Simulation summary

Q: What does r2SCAN give for Hf substituting for Zr (site 2 of 3) in Zr2S3 [R-3] (1 in 16)?
A: The substitution energy is 0.21 eV.

Q: What does r2SCAN+D3(BJ) give for S_Te (site 4 of 6) in ordered Cd0.5Hg0.5Te [No. 156] (1 in every 24 substituted)?
A: The substitution energy is 0.02 eV.

Q: What does r2SCAN+rVV10 give for Ga_Al (site 1 of 2) in Mg-Fe-Rh-Al compound MgFeRh4Al2 [No. 123] (1 in every 8 substituted) (remark: doubtful: it includes the strain energy of another functional's geometry)?
A: The substitution energy is 0.67 eV.

Q: What does PBEsol give for P_N in hafnium gallium nitride (Hf3GaN2) [No. 194] (1 in every 16 substituted)?
A: The substitution energy is 3.00 eV.

Q: What does HSE06 give for Mn substituting for Ni (4-fold site) in CaLa2Ni4Ga2 [C2/m] (1 in 12)?
A: The substitution energy is 0.89 eV.

Task: estimate the PET-OMat-S (machine-learned potential) result for Ga_Sb in Sc4Ge2Sb [No. 122] (1 in every 4 substituted).
Answer: substitution energy 0.83 eV

Task: estimate the r2SCAN result for Zn_Ga (site 2 of 2) in ordered In0.6Ga0.4As0.8Sb0.2 [No. 160] (1 in every 8 substituted) (remark: doubtful).
Answer: substitution energy 0.31 eV

Q: What does r2SCAN give for Mn substituting for Co in CoPdP [P4/nmm] (1 in 8)?
A: The substitution energy is 0.51 eV.

Q: What does MACE-MPA-0 (machine-learned potential) give for Si_B in CsB3H3 [No. 225] (1 in every 24 substituted) (remark: doubtful: the cell's symmetry or starting geometry may have kept it from a lower structure)?
A: The substitution energy is 1.96 eV.

Task: estimate the BEEF-vdW result for Sn_In in bismuth indium selenide (Bi3InSe6) [No. 36] (1 in every 4 substituted) (remark: doubtful: it includes the strain energy of another functional's geometry).
Answer: substitution energy 0.66 eV

Q: What does PBEsol give for Se substituting for S (site 2 of 3) in V2S3 [P-1] (1 in 18)?
A: The substitution energy is 0.51 eV.

Q: What does MACE-MPA-0+D3(BJ) (machine-learned potential) give for As_Zn in copper zinc tin sulfide (Cu2ZnSnS4) [No. 82] (1 in every 4 substituted)?
A: The substitution energy is 2.72 eV.

Task: estimate the HSE06 result for Cd substituting for Mn in BaMnNiP2 [I-4m2] (1 in 5).
Answer: substitution energy 0.20 eV

Task: estimate the PBEsol result for Cu_Mn in Mo-Mn-Fe-Al compound MoMnFeAl [No. 99] (1 in every 8 substituted).
Answer: substitution energy 0.71 eV

Q: What does r2SCAN give for As_Ge (site 1 of 3) in lanthanum nickel platinum germanide (La2Ni3PtGe4) [No. 21] (1 in every 12 substituted)?
A: The substitution energy is -0.43 eV.

Q: What does PBEsol give for Fe_Hf in CdI2-type HfTe2 (1 in every 9 substituted) (remark: doubtful: it includes the strain energy of another functional's geometry)?
A: The substitution energy is 3.96 eV.

Q: What does HSE06 give for Zr_Hf in hexagonal HfB2 (1 in every 8 substituted)?
A: The substitution energy is -0.09 eV.

Task: estimate the MACE-MPA-0+D3(BJ) (machine-learned potential) result for Se_I (site 1 of 2) in ordered Rb0.5K0.5PbI3 [No. 146] (1 in every 18 substituted).
Answer: substitution energy 1.61 eV

Task: estimate the LDA result for Sn substituting for Ge in FeAlGe [I4mm] (1 in 9) (remark: doubtful: it includes the strain energy of another functional's geometry).
Answer: substitution energy 1.07 eV

Q: What does PBEsol give for Ag_In in A15 Nb3In (1 in every 8 substituted)?
A: The substitution energy is 0.77 eV.

Task: estimate the MS0 result for Se substituting for Si (site 2 of 2) in α-SrSiO3 [C2/c] (1 in 6) (remark: doubtful: it includes the strain energy of another functional's geometry).
Answer: substitution energy 7.90 eV

Q: What does r2SCAN give for Co_Si in Pd3Ni3GeSi2 [No. 157] (1 in every 6 substituted) (remark: doubtful: it includes the strain energy of another functional's geometry)?
A: The substitution energy is 2.34 eV.

Q: What does r2SCAN give for Cd substituting for Ta in monoclinic LaTaO4 [P21/c] (1 in 4)?
A: The substitution energy is 12.31 eV.

Task: estimate the optB88-vdW result for Ge_Al in antiperovskite La3AlN [No. 221] (1 in every 8 substituted) (remark: doubtful: it includes the strain energy of another functional's geometry).
Answer: substitution energy -0.75 eV

Q: What does r2SCAN+SOC give for W_Nb in cubic perovskite BaNbO3 [No. 221] (1 in every 7 substituted) (remark: doubtful: it includes the strain energy of another functional's geometry)?
A: The substitution energy is 2.66 eV.

Task: estimate the HSE06 result for Zr_Ca in ordered Sr0.5Ca0.5Si2 [No. 119] (1 in every 5 substituted).
Answer: substitution energy 0.47 eV

Q: What does AM05 give for Br_S (site 3 of 3) in rubidium silver sulfide (Rb2Ag4S3) [No. 12] (1 in every 12 substituted) (remark: doubtful: it includes the strain energy of another functional's geometry)?
A: The substitution energy is -0.10 eV.

Task: estimate the r2SCAN result for Ni_Cu in Ta-Cu-Ga compound Ta4CuGa [No. 97] (1 in every 4 substituted).
Answer: substitution energy -0.59 eV

Task: estimate the PBEsol result for Ge_Al (site 2 of 2) in defect chalcopyrite HgAl2S4 (1 in every 16 substituted).
Answer: substitution energy 2.91 eV

Task: estimate the r2SCAN result for Si_Ge in palladium indium germanide (Pd7InGe2) [No. 69] (1 in every 6 substituted).
Answer: substitution energy -0.60 eV

Task: estimate the MACE-MPA-0 (machine-learned potential) result for vanadium incorporated on the Al sublattice (11-fold site) in Pt-Al compound Pt2Al3 [No. 164] (1 in every 27 substituted).
Answer: substitution energy 1.63 eV

Task: estimate the HSE06 result for Pt_Ag in Ag-Cu compound AgCu6 [No. 139] (1 in every 5 substituted).
Answer: substitution energy -0.78 eV